Task: estimate the HSE06 result for Ca on Al's site next to Zr on Al's site in α-Al2O3 (space group R-3c) (charge +1, spin 1/2, about C1 symmetry, nucleus: O with 3 Al at 1.86 to 1.93 Å, 1 O at 2.12 Å and 1 Ca at 2.13 Å, 2.12 Å from the atom with the most spin).
Answer: ¹⁷O HFC principal value A_ii (lowest in magnitude) 0.91 MHz, oxygen-17 hyperfine interaction tensor eigenvalue with the middle absolute value 1.40 MHz, ¹⁷O A-tensor eigenvalue of largest magnitude -214 MHz and core correction A_1c to the ¹⁷O Fermi-contact hyperfine coupling 59.8 MHz

Task: estimate the rev-vdW-DF2 result for AlH(CH3)2 adsorbate on NiAl(100), Al-terminated (remark: this method missed its lab check on binding energies; some starts fell apart, so it may be short-lived).
Answer: harmonic Gibbs free energy of adsorption at 10 Pa and 200 °C -0.82 eV, harmonic Gibbs free energy of adsorption at 10 Pa and 300 °C -0.55 eV and harmonic Gibbs free energy of adsorption at 10 Pa and 400 °C -0.28 eV

Task: estimate the PBEsol result for a lone W atom adsorbed on Al(111) with both in-plane lattice constants expanded by 3% (remark: not checked against measurements; functionals disagree on its spin).
Answer: adatom migration barrier for hopping in the most favorable direction 0.746 eV and E_exch, barrier for swapping with a top-layer atom 0.226 eV

Q: What does r2SCAN with HSE06 band edges give for substitutional Cd on the Al site in luzonite Ga0.75Al0.25As (space group No. 215) (alloy with ordered site occupancies, growth conditions best suited to forming the defect, μ_Cd − μ_Cd(elemental) = -0.23 eV, μ_Al − μ_Al(elemental) = -1.15 eV) (remark: not checked against measurements)?
A: The defect formation energy of the 0 charge state for E_F at the valence band edge is 0.99 eV, the defect formation energy of the -1 charge state for E_F at the valence band edge is 1.13 eV and the defect formation enthalpy with the Fermi energy at midgap is 0.29 eV.

Q: What does PBEsol on rescaled r2SCAN geometries give for the Al_Rh-H_i pair in Rh (space group No. 225) (supercell of 108 sites, pair distance 3.30 Å, 3 shared host neighbours, H with 6 neighbouring Rh) (remark: not checked against measurements)?
A: The binding energy E_b (positive values indicate an attractive interaction) is 0.052 eV.

Task: estimate the ωB97X-D3(BJ) result for the reactant complex of the gas-phase protolysis WH2Cp2 + H2O2 → WH(OOH)Cp2 + H2 (multiplicity: singlet).
Answer: ΔS with respect to the free reactants at 298 K and 1 bar -136.0 J/(mol K) and total Hirshfeld charge of the reactant 1 fragment 0.08 e

Task: estimate the r2SCAN result for an O atom (bonded to 2 In and 1 Ga; to 3 In and 1 Ga without the defect; 3.06 Å from the defect) at an O vacancy with one H 2.6 Å away (charge -1; as H on metal; the missing O was bonded to 2 In and 1 Ga; the metals nearest to the vacant site are In at 1.4 Å, In at 1.9 Å, Ga at 2.2 Å, In at 3.4 Å and In at 3.4 Å) in indium gallium oxide (amorphous, 2 In per 1 Ga) (remark: not checked against measurements; a learned potential made the glass; metals trap two of the electrons, and in HSE06 such forms are almost never as stable as charge +1; without the cell's charged background, about 0.2 eV higher per unit of positive charge; with the core hole its sign may differ).
Answer: initial-state O 1s binding energy relative to the average for oxygen in the defect-free film -0.33 eV and O 1s binding energy shift in the initial-state approximation, relative to the same atom without the defect -0.56 eV

Q: What does r2SCAN on HSE06 geometries give for In on Si's site next to Pt on Si's site in diamond cubic Si (space group Fd-3m) (charge 0, spin 1/2, about Cs symmetry, nucleus: Si with 3 Si at 2.32 to 2.34 Å and 1 In at 2.54 Å, 6.22 Å from the atom with the most spin)?
A: The spin density integrated over the atom's Voronoi cell is 0.052 electrons.